DFT-PBEsol gives the (110) face of SnTiS4 (Imma) (film thickness 10.0 Å) a conduction band minimum below the vacuum level of 5.4 eV.
DFT-PBEsol gives hafnium oxide (HfO2) (Pbca) a theoretical E_gap of 3.8 eV. As measured, HfO2 (phase not stated) has a band gap of 5.8 eV.
DFT-PBE gives the (110) face of Zn2HfBa (P4/mmm) (film thickness 9.9 Å) a WF of 2.5 eV.
DFT-r2SCAN predicts that a neutral Mg vacancy in wurtzite MgO (P63mc) (36-atom cell) has a M_tot per cell of 2 μ_B and a largest local magnetic moment (spin contribution) of 0.385 μ_B.
PBE+D3(BJ) gives an ultrathin sheet of ordered Mg0.5Zn0.5Cl2 (P2/m) (1-layer) a theoretical Eg^dir of 4.643 eV.
r²SCAN+rVV10 gives Va_W (q = 0) in MoWS2Te2 (P3m1) (24-atom supercell, elemental reference states) (remark: doubtful: it includes the strain energy of another functional's geometry) a ΔEf of 3.3 eV.
DFT-PBEsol predicts that C_N (site 1 of 3) in ordered Hf0.4Ti0.6N (C2/m) (substitution level 1/15) has a substitutional energy of 1.8 eV.
DFT-PBEsol gives Sn_As in ordered AlAs0.75P0.25 (P-43m) (doped with 8.33% tin) a theoretical largest gap near EF of 0.610 eV and a theoretical E_LUMO − E_HOMO of 0.000 eV.